Simulation summary

Within r²SCAN, an O atom (bonded to 1 In and 2 Ga; 3.32 Å from the defect) at an O vacancy (charge 0; the missing O was bonded to 2 In and 1 Zn; nearest metals In at 1.7 Å, In at 2.0 Å, Zn at 2.6 Å, Ga at 3.4 Å and Ga at 3.7 Å) in amorphous InGaZnO4 (remark: not checked against measurements; a learned potential made the glass; with the core hole its sign may differ) is found to have an O 1s BE shift (initial state only) vs. mean O BE of the defect-free film of 0.22 eV and an initial-state ΔBE(O 1s) vs. the same atom without the defect of 0.09 eV.